Simulation summary

Crystal, Symmetry, Theory, Remark, net spin moment [Bohr magnetons per atom]
tetragonal Ge₂SiSn, P4̄m2, DFT-r2SCAN, -, 0.0
rhombohedral Bi₂InTe₄, R3̄m, r2SCAN+rVV10, -, 0.0
orthorhombic GaNiPr₃, Pmc2₁, DFT-r2SCAN, 4f moments left out, 0.0
chalcopyrite AgAlS2, I-42d, B3LYP, -, 0.0